First-principles data

formula & space group & theory & result \\
\hline
PtIrTe3 & R-3m & r2SCAN+rVV10 & average atomic basin volume of platinum from Bader analysis 19.7 Å³; average atomic basin volume of iridium from Bader analysis 20.3 Å³; average atomic basin volume of tellurium from Bader analysis 26.2 Å³ \\
L12 YbAl$_3$ & - & r2SCAN meta-GGA & average atomic basin volume of ytterbium from Bader analysis 15.5 Å³; average atomic basin volume of aluminum from Bader analysis 19.5 Å³ \\
RuRh2Pt & R-3m & r2SCAN meta-GGA & average atomic basin volume of ruthenium from Bader analysis 13.3 Å³; average atomic basin volume of rhodium from Bader analysis 13.7 Å³; average atomic basin volume of platinum from Bader analysis 15.6 Å³ \\
Pd$_4$CuAu$_3$ intermetallic & I4/mmm & r2SCAN meta-GGA & average atomic basin volume of palladium from Bader analysis 15.2 Å³; average atomic basin volume of copper from Bader analysis 11.3 Å³; average atomic basin volume of gold from Bader analysis 17.2 Å³ \\
K$_2$CeSi$_6$O$_{15}$ & C2/c & r2SCAN meta-GGA & average atomic basin volume of potassium from Bader analysis 20.1 Å³; average atomic basin volume of cerium from Bader analysis 15.9 Å³; average atomic basin volume of silicon from Bader analysis 2.8 Å³; average atomic basin volume of oxygen from Bader analysis 17.7 Å³ \\
SrMgAu$_5$ intermetallic & I-4m2 & r2SCAN meta-GGA & average atomic basin volume of strontium from Bader analysis 17.2 Å³; average atomic basin volume of magnesium from Bader analysis 6.0 Å³; average atomic basin volume of gold from Bader analysis 23.6 Å³ \\
gold silicide (AuSi) & Cmcm & r2SCAN meta-GGA & average atomic basin volume of gold from Bader analysis 27.8 Å³; average atomic basin volume of silicon from Bader analysis 14.8 Å³ \\
BaNi4Sb2 & R-3m & r2SCAN meta-GGA & average atomic basin volume of barium from Bader analysis 28.5 Å³; average atomic basin volume of nickel from Bader analysis 12.9 Å³; average atomic basin volume of antimony from Bader analysis 26.3 Å³ \\
barium copper germanide (Ba$_2$CuGe$_3$) & Fmmm & r2SCAN meta-GGA & average atomic basin volume of barium from Bader analysis 28.2 Å³; average atomic basin volume of copper from Bader analysis 20.5 Å³; average atomic basin volume of germanium from Bader analysis 27.7 Å³ \\
Sr$_3$Ga$_2$Al$_4$ intermetallic & C2/m & r2SCAN meta-GGA & average atomic basin volume of strontium from Bader analysis 20.5 Å³; average atomic basin volume of gallium from Bader analysis 32.8 Å³; average atomic basin volume of aluminum from Bader analysis 25.9 Å³ \\
weberite-type Pr$_3$NbO$_7$ & - & r2SCAN meta-GGA & average atomic basin volume of praseodymium from Bader analysis 17.2 Å³; average atomic basin volume of niobium from Bader analysis 8.8 Å³; average atomic basin volume of oxygen from Bader analysis 14.4 Å³ \\
NbOF$_3$ & P4$_2$/mnm & r2SCAN+rVV10 & average atomic basin volume of niobium from Bader analysis 9.0 Å³; average atomic basin volume of oxygen from Bader analysis 14.1 Å³; average atomic basin volume of fluorine from Bader analysis 14.2 Å³ \\
C$_{15}$H$_{15}$NO$_3$ & P2$_1$ & r2SCAN+rVV10 & average atomic basin volume of carbon from Bader analysis 9.2 Å³; average atomic basin volume of hydrogen from Bader analysis 6.3 Å³; average atomic basin volume of oxygen from Bader analysis 17.2 Å³; average atomic basin volume of nitrogen from Bader analysis 10.4 Å³ \\
Y3Sc & Cmcm & r2SCAN meta-GGA & average atomic basin volume of yttrium from Bader analysis 30.4 Å³; average atomic basin volume of scandium from Bader analysis 32.9 Å³ \\
Ba2Cu4BiSb3 & P-4m2 & r2SCAN meta-GGA & average atomic basin volume of barium from Bader analysis 26.3 Å³; average atomic basin volume of copper from Bader analysis 16.9 Å³; average atomic basin volume of bismuth from Bader analysis 29.5 Å³; average atomic basin volume of antimony from Bader analysis 30.5 Å³ \\
CoNi$_3$Cu$_2$ intermetallic & P-3m1 & r2SCAN meta-GGA & average atomic basin volume of cobalt from Bader analysis 10.6 Å³; average atomic basin volume of nickel from Bader analysis 11.0 Å³; average atomic basin volume of copper from Bader analysis 11.0 Å³ \\